Simulation summary

Task: estimate the G0W0@ωB97X-D3(BJ)//ωB97X-D3(BJ) result for gaseous MoMeF5 (name: pentafluoro(methyl)molybdenum) (remark: not checked against measurements).
Answer: binding energy of occupied level 1 (counted from the highest, with levels of like energy grouped) 12.0 eV, binding energy of occupied level 2 (counted from the highest, with levels of like energy grouped) 14.3 eV, binding energy of occupied level 3 (counted from the highest, with levels of like energy grouped) 14.4 eV, binding energy of occupied level 4 (counted from the highest, with levels of like energy grouped) 14.7 eV, binding energy of occupied level 5 (counted from the highest, with levels of like energy grouped) 15.2 eV and binding energy of occupied level 6 (counted from the highest, with levels of like energy grouped) 15.6 eV

Task: estimate the r2SCAN with HSE06 band edges result for Ge on Zn's site in MgZn7Se8 in F-43m (an ordered alloy, on the 4b site with 4 Se neighbours at a mean 2.47 Å) (remark: such peaks were too low in GaN).
Answer: emission peak if radiative (hole capture at charge 0) 0.93 eV

Task: estimate the DD-r2SCAN result for a Re atom occupying an Al lattice site (Re(Al)) in α-alumina (net spin 3 μB at charge +1 and 2 μB at charge 0) (remark: such values missed their lab check).
Answer: emission width at 0 K (electron capture at charge +1) 0.74 eV and emission width at 0 K (hole capture at charge 0) 0.75 eV

Task: estimate the HSE06 on r2SCAN geometries result for an O atom (bonded to 1 In and 2 Ga; 2.57 Å from the defect) at an O vacancy holding one H (charge -1; as H on metal; the missing O was bonded to 2 In and 2 Ga; nearest metals In at 1.6 Å, In at 2.0 Å, Ga at 2.2 Å, Ga at 3.0 Å and Ga at 3.3 Å) in amorphous indium-gallium oxide (2:1 In:Ga) (remark: such values missed their lab check; a learned potential made the glass; it may ionize in a larger cell; metals trap two of the electrons, and in HSE06 such forms are almost never as stable as charge +1; includes a lasting rearrangement of the glass).
Answer: quadrupole coupling C_Q of ¹⁷O -4.98 MHz

Task: estimate the HISS + one-dimensional multiphonon theory with HSE06 coupling result for Mg on Zn's site next to N on O's site in InGaZnO4 in P2/m (with its cations ordered, on the O site with 2 Ga + 2 Zn neighbours at a mean 2.03 Å, net spin 1 μB at charge +2 and 0 μB at charge +1, in a metastable form at charge +2) (remark: one charge is never the lowest (negative U); the pair isn't bound at some charges; other routes probably dominate; depends on where the coupling is taken; such values missed their lab check badly, and real capture can be far faster).
Answer: direct multiphonon capture cross-section at 300 K (electron capture at charge +2) 5.5e-16 cm²

Q: What does HISS give for an O vacancy near the interface of amorphous SiO2 on rutile SnO2(101) (1.9 Å into the rutile SnO2 from interface 1, total charge +1, reaction: H in the O vacancy → the vacancy + H on a nearby anion) (remark: one path at one site in one model; a route with other bond changes is lower; not checked against measurements)?
A: The forward barrier is 2.41 eV and the reverse barrier is 2.52 eV.

Task: estimate the DFT-PBEsol result for Ba/Ta co-substituted Pca2₁ ZrO₂ (Ba on 6.25% of cation sites, Ta on 12.5% of cation sites) (stress-free, one quasi-random Zr26Ta4Ba2O64 cell, uniform polarization reversal through the tetragonal structure) (remark: not checked against measurements).
Answer: switching barrier 29.0 meV per formula unit, energy of the reversed state relative to the start, with the dopants left in place -13.5 meV per formula unit and spontaneous polarization (half the charge switched along c) 53.4 μC/cm²

Q: What does optB88-vdW//rev-vdW-DF2 give for cyclo[C(CH₃)(SiI₂)CHCHCHCH](ads) → MeCp(ads) + SiI₂(ads) on ZrSi₂(021) with Si termination (c < a < b setting) (remark: not checked against measurements)?
A: The reaction energy (each species adsorbed separately) is -0.75 eV.

Task: estimate the LAK on r2SCAN geometries result for an O atom (bonded to 2 In and 1 Ga at 1.78 to 2.13 Å) in amorphous In-Ga oxide (In:Ga = 1:2) (defect-free, quenched sample 3) (remark: such values missed their lab check; a learned potential made the glass).
Answer: quadrupole coupling C_Q of ¹⁷O 5.98 MHz

Task: estimate the DFT-r2SCAN result for Al,Gd-codoped t-Hf₀.₅Zr₀.₅O₂ (P42/nmc) with 3.12% Al and 3.12% Gd on the cation sublattice and 1.56% of O sites vacant for charge compensation (stress-free, one quasi-random Hf15Zr15AlGdO63 cell) (remark: the same calculation in r2SCAN+rVV10 missed its lab check).
Answer: energy relative to the polar Pca21 phase 13.9 meV per formula unit

Q: What does DFT-HSE06 give for C on O's site next to Nb on Hf's site in monoclinic HfO2 in P21/c (charge 0, spin 1/2, on the O site with 4 Hf at a mean 2.20 Å, about C1 symmetry, nucleus: Hf with 6 O at 2.03 to 2.28 Å and 1 C at 2.26 Å, 2.26 Å from the atom with the most spin) (remark: hardly checked against measurements for such a metal; this charge is never the stable one; the isotropic part lacks core polarization)?
A: The isotropic ¹⁷⁷Hf hyperfine coupling a is 29.5 MHz and the axial ¹⁷⁷Hf hyperfine coupling b (A∥ = a + 2b) is 4.45 MHz.

Q: What does r2SCAN+rVV10 give for (001)-oriented polar orthorhombic Hf₀.₅Zr₀.₅O₂ (space group Pca2_1) between short-circuited titanium-terminated TiN(111) electrodes (8 cation planes thick, ordered alloy, rock-salt TiN strained to fit the film, abrupt single-domain model, polarization counted from cubic fluorite, with Sc in place of all the outermost cations and 1/2 O removed for each outermost cation at its top interface, polarized away from the top interface, planes counted from the interface that the polarization points away from) (remark: not checked against measurements; the film became distorted at an interface)?
A: The density of states at the Fermi level in cation plane 1 is 0.061 per eV per cation, the density of states at the Fermi level in cation plane 2 is 0.0030 per eV per cation, the density of states at the Fermi level in cation plane 3 is 0.00029 per eV per cation, the density of states at the Fermi level in cation plane 4 is 5.2e-05 per eV per cation, the density of states at the Fermi level in cation plane 5 is 0.00035 per eV per cation and the density of states at the Fermi level in cation plane 6 is 0.0064 per eV per cation.

Q: What does LAK on r2SCAN geometries give for an O atom (bonded to 3 In and 1 Zn; 3.41 Å from the defect) at an O vacancy holding two H (charge 0; as two H on metals; the missing O was bonded to 3 In; nearest metals In at 2.0 Å, In at 2.1 Å, In at 2.2 Å, In at 3.3 Å and Zn at 3.3 Å) in amorphous indium-zinc oxide (5:1 In:Zn) (remark: such values missed their lab check; a learned potential made the glass)?
A: The quadrupole coupling C_Q of ¹⁷O is 1.99 MHz.

Task: estimate the ωB97M-V/C-PCM//B3LYP-D4 result for the reaction of HBr with GaCl₂(H₂O)–AsH₂ (model compound for GaAs) that cleaves the Ga–As linkage in aqueous solution (3 further explicit waters, etchant at 1 mol/L, its parts already together, a path on which the metal first binds the new group) (remark: this method missed its lab check; the metal has fewer neighbors than in many solids, so may react far more easily than its film; the metal may hold too few waters; ωB97M-V's barriers on metals are below measured ones).
Answer: Gibbs energy barrier at 25 °C (largest rise from the reactants or any minimum reached first) 48.7 kJ/mol and log10 of the Eyring rate per bond in s⁻¹ (25 °C, 1 mol/L of preassociated etchant) 4.3

Task: estimate the harmonic transition-state theory on RPBE//rev-vdW-DF2 result for the reaction Ir(C2H4)(Cp)* → Ir(Cp)* + C2H4* on Ir(100) (remark: close to its periodic image, so may depend on the cell's size).
Answer: log10 of the backward rate constant in s⁻¹ (300 °C, per site at unit coverages) -7.2

Q: What does DFT-HSE06 give for the Si-F pair (Si(Hf)–F(O)) in zircon-type hafnium silicate (charge +2, spin 1/2, about C1 symmetry, nucleus: O with 1 Si at 1.64 Å and 2 Hf at 2.15 to 2.23 Å, 2.55 Å from the atom with the most spin) (remark: the sign means little, as η is near 1)?
A: The quadrupole coupling eQVzz/h of ¹⁷O is -2.08 MHz and the field-gradient asymmetry η is 0.97.

Q: What does r2SCAN+rVV10 give for F/Nb(110) with 9.8 F atoms nm⁻² adsorbed on the originally clean surface (0.92 nm² cell)?
A: The mean Bader charge (added F bonded to 3 Nb) is -0.77 e and the mean F-Nb bond length (added F bonded to 3 Nb) is 2.238 Å.

Q: What does harmonic transition-state theory on rev-vdW-DF2 give for the N(CH₃)₂–H bond-breaking step HN(CH₃)₂* → N(CH₃)₂* + H* on Al-terminated D023-ZrAl₃(110) (remark: this method missed its lab check on barriers)?
A: The log10 of the forward rate constant in s⁻¹ (200 °C) is 4.8, the log10 of the forward rate constant in s⁻¹ (300 °C) is 6.3, the log10 of the forward rate constant in s⁻¹ (400 °C) is 7.4, the log10 of the backward rate constant in s⁻¹ (300 °C, per site at unit coverages) is -0.2 and the log10 of the reaction probability per collision from the gas (300 °C) is -0.4.

Task: estimate the DFT-r2SCAN result for an O atom (bonded to 2 Ga and 2 Zn; 2.91 Å from the defect) at an O vacancy holding one H (charge +1; as H on metal; the missing O was bonded to 1 Ga and 2 Zn; nearest metals Ga at 1.8 Å, Zn at 1.9 Å, Zn at 2.4 Å, Zn at 3.3 Å and Zn at 3.6 Å) in amorphous gallium-zinc oxide (1:5 Ga:Zn) (remark: not checked against measurements; a learned potential made the glass; without the cell's charged background, about 0.2 eV higher per unit of positive charge; with the core hole its sign may differ).
Answer: initial-state O 1s binding-energy shift (relative to its element's mean in the defect-free film) 0.87 eV and initial-state O 1s binding-energy shift (relative to the same atom without the defect) 0.10 eV

Task: estimate the PBEsol ΔSCF on r2SCAN+rVV10 geometries result for a Cl atom (bonded to Al, and to Ru of the surface; one of 2 alike) of intact adsorbed AlMeCl2 on uncovered (0001) face of ruthenium (coverage 0.99 per nm²) (remark: its lab check passed, but had no case like this; at best metastable, as a reacted form is lower).
Answer: core-level Cl 2p3/2 binding energy (from the Fermi level, calibrated to one measured line) 198.67 eV

Task: estimate the DFT-r2SCAN result for an O atom (bonded to 2 Ga and 1 Zn; 3.01 Å from the defect) at interstitial H (charge -1; as a hydroxyl; nearest metals Zn at 2.5 Å, Ga at 2.5 Å, Zn at 2.5 Å, Ga at 2.6 Å and Ga at 3.0 Å) in amorphous gallium-zinc oxide (1:1 Ga:Zn) (remark: not checked against measurements; a learned potential made the glass; metals trap two of the electrons; includes a lasting rearrangement of the glass; without the cell's charged background, about 0.2 eV higher per unit of positive charge; with the core hole its sign may differ).
Answer: initial-state O 1s binding-energy shift (relative to its element's mean in the defect-free film) -0.09 eV and initial-state O 1s binding-energy shift (relative to the same atom without the defect) -0.16 eV

Q: What does r2SCAN with semicore states give for an O atom (bonded to 3 In and 1 Ga at 2.08 to 2.29 Å) in amorphous indium-gallium oxide (3:1 In:Ga) (defect-free, quenched sample 5) (remark: such values missed their lab check; a learned potential made the glass)?
A: The quadrupole coupling C_Q of ¹⁷O is -3.02 MHz.

Task: estimate the RPBE//r2SCAN+rVV10 result for the reaction Mg(C5H5)2(g) → MgC5H5* + C5H5* (dissociative adsorption; MgC5H5 goes to the Ga atom and C5H5 to the N atom) at two top atoms that face each other across a trough (bare Ga and bare N) on clean GaN(11-20) (1.14 nm² cell) (remark: not checked against measurements; one fragment hasn't reached its own site).
Answer: reaction energy (from the separated reactants to the product) 1.33 eV

Q: What does HSE06 on r2SCAN geometries give for an extra La atom in hydrogenated amorphous silicon carbonitride (SiCN:H) with 21% H (charge +3, Fermi level at mid-gap, mean over cells' lowest sites) (remark: not checked against measurements; the glass is a bond-switching model; the guest binds to a flaw of the glass in some cells; the glass settled further in some cells)?
A: The solution energy (against a free La atom) is -4.71 eV.

Q: What does transition-state theory on HSE06-D3(BJ)//r2SCAN+rVV10 with a CCSD(T) cluster correction give for the reaction Si-H* + SiH3(NSi2H6) → Si-NSi2H6* + SiH4 (ligand's swap with surface hydrogen) on Si(100)-(2×1), with one H on each dimer atom (1.18 nm² cell) (remark: not checked against measurements)?
A: The log10 of the rate of crossing the barrier in s⁻¹ (from the gas at 1 Torr, per free site, 100 °C) is -17.9, the log10 of the rate of crossing the barrier in s⁻¹ (from the gas at 1 Torr, per free site, 200 °C) is -14.3, the log10 of the rate of crossing the barrier in s⁻¹ (from the gas at 1 Torr, per free site, 300 °C) is -12.0, the log10 of the rate of crossing the barrier in s⁻¹ (from the gas at 1 Torr, per free site, 400 °C) is -10.3, the log10 of the rate constant of crossing the barrier in s⁻¹ (from the adsorbed state, 100 °C) is -13.0 and the log10 of the rate constant of crossing the barrier in s⁻¹ (from the adsorbed state, 200 °C) is -7.9.

Q: What does DFT-r2SCAN give for zinc oxide (ZnO) in P6₃mc (wurtzite structure, in compression along [10-10], other stresses relaxed)?
A: The true compressive stress (at 12% compressive strain) is 10.6 GPa, the true compressive stress (at 14% compressive strain) is 11.2 GPa, the true compressive stress (at 16% compressive strain) is 11.0 GPa and the true compressive stress (at 18% compressive strain) is 9.11 GPa.

Q: What does DFT-r2SCAN give for diffusion of Al in bulk bcc Mo (remark: this method missed its lab check)?
A: The activation energy including any defect formation is 4.45 eV.

Task: estimate the G0W0@ωB97X-D3(BJ)//ωB97X-D3(BJ) result for gaseous CF3CHFCHF2 (name: 1,1,1,2,3,3-hexafluoropropane).
Answer: binding energy of occupied level 1 (counted from the highest, with levels of like energy grouped) 13.4 eV, binding energy of occupied level 2 (counted from the highest, with levels of like energy grouped) 14.2 eV, binding energy of occupied level 3 (counted from the highest, with levels of like energy grouped) 15.4 eV, binding energy of occupied level 4 (counted from the highest, with levels of like energy grouped) 15.8 eV, binding energy of occupied level 5 (counted from the highest, with levels of like energy grouped) 16.4 eV and binding energy of occupied level 6 (counted from the highest, with levels of like energy grouped) 16.7 eV

Q: What does r2SCAN+rVV10 give for the reaction O-SiH2(NEt2)* + O3 → O-SiH(NEt2)(OOOH)* (oxidant's insertion; following O-H* + SiH2(NEt2)2 → O-SiH2(NEt2)* + HNEt2; the grafted Si is bonded to one O of the surface) on α-cristobalite SiO2(101) with 4.9 single silanols per nm² (1.63 nm² cell) (remark: not checked against measurements; a lower path may exist; one determinant describes ozone poorly)?
A: The activation barrier (from the adsorbed state) is 0.43 eV, the transition-state energy (relative to the separated reactants) is -0.11 eV and the reverse barrier is 3.56 eV.

Q: What does DFT-PBEsol give for the band of the O-H stretch of hydrogen-bonded OH bonded to three La (one mode per cell) at the reacting site after the step O-H* + MoO2Cl2 → O-MoO2Cl* + HCl on hydroxyl-covered (0001) facet of hexagonal-phase La₂O₃ (10.0 OH/nm²) (1.2 nm² cell) (remark: not checked against measurements; one of several forms of this termination; the product may have lower forms)?
A: The infrared intensity (per cell, field normal to the surface) is 24 km/mol.

Task: estimate the rev-vdW-DF2 result for AlH2(hfac) adsorbed on Al/Cu-terminated θ-CuAl2(101) (hfac: hexafluoroacetylacetonate) (remark: this method missed its lab check).
Answer: adsorption energy (negative if bound) -2.02 eV and formation energy (against Al(s), H2O(g), CH4(g), HF(g) and H2(g)) 6.76 eV

Task: estimate the DFT-HSE06 result for an O atom (bonded to 2 Hf at 2.05 to 2.21 Å and 2 Zr at 2.14 to 2.83 Å; 4.9 Å from the defect's centre; 2.8 Å into the amorphous Hf0.5Zr0.5O2 from the interface) at an O vacancy (charge +2; 5.6 Å into the amorphous Hf0.5Zr0.5O2 from the interface) in a stack of a-Hf₀.₅Zr₀.₅O₂ on a-SiO₂ (remark: one small model of the interface; includes a wider rearrangement of the stack).
Answer: intrinsic-atomic-orbital (IAO) charge of O (ground state) -0.82 e